According to PET-OMAD-S (machine-learned potential), MoSSe (Pnnm) (remark: doubtful: it includes the strain energy of another functional's geometry) has an E_f of -0.85 eV per atom.